First-principles data

[r2SCAN meta-GGA] Ru at the fcc Cu Σ17(410)[001] symmetric tilt grain boundary, solute on the Cu site 2.2 Å away from the interface plane, boundary area of 0.79 nm² per solute atom (remark: this method missed its lab check): segregation energy relative to a substitutional site in bulk Cu (negative = favorable segregation) = -0.01 eV
[LAK on r²SCAN geometries] amorphous ternary oxide containing indium and gallium in a mole ratio of 1 to 5, In atom (bonded to 6 O at 2.08 to 2.57 Å), pristine, quenched model 3 (remark: such values missed their lab check, which had only other elements; a learned potential made the glass): ¹¹⁵In NQCC (C_Q) = -186 MHz
[r2SCAN meta-GGA] zincblende gallium arsenide, Mg_{Ga}–Va_{Ga} complex, charge -2, atom: As with 2 Ga at 2.47 Å, 1 Mg at 2.73 Å and 1 As at 2.82 Å, 1.9 Å from the defect: As Bader charge q (ground state) = -0.62 e
[rev-vdW-DF2] HI* on Ru(0001) bearing 3.1 pre-adsorbed N,N′-dimethylacetamidinate (Me-amd) ligands per nm², 1.59 nm² cell, Me-amd: N,N'-dimethylacetamidinate (remark: this method missed its lab check on clean surfaces): chemisorption or physisorption energy (negative if bound) = -0.30 eV
[binary-encounter-Bethe (BEB) theory on Hartree-Fock orbitals with an ωB97M-V threshold] gaseous NiCl(OH), name: chloro(hydroxo)nickel (remark: not checked against measurements): total ionisation cross section σ_ion for 12 eV electrons = 0.0194 Å², total ionisation cross section σ_ion for 15 eV electrons = 0.809 Å²
[r2SCAN meta-GGA] zincblende indium phosphide [F4̄3m, cubic], diffusion of P-site N via P vacancies, path: the lowest for long-range travel, charge -1 (remark: a rival form or path lies close; this method missed its lab check): migration volume ΔVm = ∂Em/∂P = 9.1 Å^3, minimum ∂Em/∂ε_biax over orientations, (001) plane, tensile strain positive = -164 meV/%, strain derivative of the migration barrier for biaxial strain in the (001) plane (tensile positive), maximum over orientations = 46 meV/%, minimum strain derivative of the migration barrier over orientations, uniaxial stress along [110] (tensile strain positive) = -108 meV/%, maximum strain derivative of the migration barrier over orientations, uniaxial stress along [110] (tensile strain positive) = 73 meV/%
[r2SCAN meta-GGA] Zn₂SnO₄ (P₄₁₂₂) doped with 3.1×10^21 cm^-3 Zr on Zn sites (12.5% substitution), neutral dopant in a periodic supercell, site coordinated by 4 O, undoped r2SCAN lattice parameters, site symmetry 1, without SOC (remark: not checked against measurements; the host is distorted throughout the cell; another form is close in energy, and other methods may prefer it): valence band edge shift due to doping (lowest split component) = -0.225 eV, SW of the lowest VBM sublevel = 16 %, energy shift upon doping of the second-lowest component of the split valence band maximum = -0.042 eV, spectral weight (SW) of the second lowest of the levels split from the top of the valence band = 21 %, shift of the third-lowest valence-band-edge sublevel upon doping = 0.029 eV, share of spectral weight in the third-lowest sublevel of the split VBM = 28 %
[r²SCAN+rVV10 on r²SCAN geometries] bare amorphous Al2O3, recoil ejection of Al from the surface, kick along the outward normal to the Al atom, which has 4 Al-O bonds to the surface and lies 1.23 Å below the highest atom, 1.11 nm² cell at 0 K (remark: not checked against measurements; a learned potential made the glass): vertical dissociation energy for removing a neutral aluminum atom at fixed geometry = 15.46 eV
[r²SCAN+rVV10 with HSE06 band edges] rhombohedral Bi2Te3 [R-3m], Ru on Bi's site (remark: a charge may not be stable; this method missed its lab check on levels): zero-phonon line (ZPL) for electron capture at q = 0 = 0.49 eV, relaxation energy E_rel (electron capture, initial charge 0) = 0.08 eV, emission bandwidth at 300 K for electron capture by a center of charge 0 = 0.15 eV
[r²SCAN on HSE06 geometries] monoclinic gallium oxide, Li_{Ga}–Va_{O} complex, charge +2, spin 1, on the Ga site with 4 O at a mean 1.84 Å and the O site with 3 Ga at a mean 1.91 Å, about Cs symmetry, nucleus: Ga with 4 O at 1.82 to 1.86 Å, 3.3 Å from the atom with the most spin: nuclear quadrupole coupling constant (NQCC) of gallium-69 = -19.3 MHz, ∫(ρ↑ − ρ↓) dV over the atom's Voronoi cell = -0.004 electrons
[r2SCAN meta-GGA] zircon (ZrSiO₄), Coᵢ center (remark: a lower state may be missing): number of singly occupied orbitals in the +3 charge state = 0.0, number of singly occupied orbitals in the +1 charge state = 2, number of singly occupied orbitals in the 0 charge state = 1, number of singly occupied orbitals in the -1 charge state = 0.0, number of singly occupied orbitals in the -3 charge state = 0.0, m_loc(Co), q = +1, PAW-sphere projection = 1.90 Bohr magnetons
[r²SCAN with half a core hole] amorphous ternary oxide containing indium and zinc in a mole ratio of 1 to 2, O atom (neighbours Zn at 1.87 Å (which has 3 O), Zn at 1.99 Å (4 O), Zn at 2.00 Å (4 O), Zn at 2.03 Å (4 O); 2.8 Å from the defect) at an O vacancy (charge +2; the missing O was bonded to 1 In and 3 Zn; nearest metals Zn at 1.6 Å, Zn at 2.2 Å, Zn at 2.2 Å, In at 3.2 Å and In at 3.3 Å) (remark: such values missed their lab check; a learned potential made the glass; includes a lasting rearrangement of the glass): O K-edge XANES onset shift (same atom, with defect minus without) = -0.21 eV, O K-edge absorption centroid shift relative to the same atom without the defect = -0.11 eV